{"formula": "TeSeO4", "sg": "Cc, monoclinic", "xc": "HSE06", "theoretical smallest valence-to-conduction band separation at the same k-point [eV]": 4.32}
{"formula": "Mn2BiTe", "sg": "Pnma, orthorhombic", "xc": "r2SCAN", "density ρ [g/cm3]": 7.60, "E_hull (compound itself excluded from the hull) [meV/atom]": 106, "energy of cohesion [eV per atom]": 2.97, "density of states at the Fermi level [per eV per atom]": 0.43}
{"formula": "InTiWN2", "sg": "P3m1, trigonal", "case": "NM calculation", "xc": "r2SCAN", "enthalpy of formation [eV per atom]": -0.84}
{"formula": "Mg2Cd5FeSn4O16", "sg": "P2", "xc": "r²SCAN+U", "magnetic moment [μB/atom]": 0.00}
{"formula": "Sc16RhGa6Al9", "sg": "Fm-3m", "xc": "r2SCAN", "shear modulus of elasticity [GPa]": 39, "E-modulus [GPa]": 102}
{"formula": "CaZrSe3", "sg": "P21/m, monoclinic", "xc": "r2SCAN", "V/N [Å^3/atom]": 26.9}
{"formula": "Cr2GeC", "sg": "P63/mmc", "xc": "r2SCAN", "density ρ [g/cm3]": 6.64, "E_hull (compound itself excluded from the hull) [meV/atom]": 13, "energy of cohesion [eV per atom]": 4.65, "density of states at the Fermi level [per eV per atom]": 0.69, "measured": "Cr2GeC (H-phase, P63/mmc): density = 6.86 g/cm³ (x-ray density)"}
{"formula": "CoSnF7", "sg": "R-3, rhombohedral", "xc": "r²SCAN+U+rVV10", "density ρ [g/cm3]": 4.61, "E_hull (compound itself excluded from the hull) [meV/atom]": 8}
{"formula": "Mg4NiMn3O8", "sg": "C222, orthorhombic", "xc": "r²SCAN+U", "E_hull (compound itself excluded from the hull) [meV/atom]": 32}
{"formula": "HfTiO4", "sg": "I41md, tetragonal", "case": "NM calculation", "xc": "r2SCAN", "density ρ [g/cm3]": 7.00, "energy of cohesion [eV per atom]": 7.25, "measured": "HfTiO4 (Pbcn): density = 7.21 g/cm³"}
{"formula": "Mn7Si2O18", "sg": "P42/mnm, tetragonal", "xc": "r²SCAN+U", "density ρ [g/cm3]": 5.03, "E_hull (compound itself excluded from the hull) [meV/atom]": 39}
{"formula": "FrNdCdPo2Te", "sg": "Cmcm, orthorhombic", "case": "(130) facet", "xc": "r²SCAN+rVV10", "γ_surf [J m-2]": 0.34}
{"formula": "Ag3BiCl7", "sg": "Cm, monoclinic", "xc": "rev-vdW-DF2", "remark": "the magnetic order is undecided", "maximum local magnetic moment [μB]": 0.21, "μ_0M_s [T]": 0.04, "ferromagnetic stabilization energy relative to the lowest competing magnetic order [meV per magnetic atom]": 1}
{"formula": "LiV3Se4", "sg": "P-43m, cubic", "case": "(311) facet", "xc": "r2SCAN", "γ_surf [J m-2]": 0.51}
{"formula": "Mn2CuGa", "sg": "P4/mmm, tetragonal", "case": "(100) facet", "xc": "r2SCAN", "γ_surf [J m-2]": 1.47}
{"formula": "CaHf5Pd", "sg": "P2/m, monoclinic", "xc": "r2SCAN", "V/N [Å^3/atom]": 22.4}